{"formula": "Ba7SnNb4V4O24", "sg": "#5", "xc": "HSE06", "E_form [eV per atom]": -2.87}
{"formula": "ZrVN", "sg": "#129", "case": "NM calculation", "xc": "r2SCAN", "E_form [eV per atom]": -1.36}
{"formula": "PtTe2Cl6", "sg": "#2", "xc": "r2SCAN+rVV10", "E_form [eV per atom]": -0.68}
{"formula": "GaBF4", "sg": "#121", "xc": "r2SCAN", "E_form [eV per atom]": -2.62}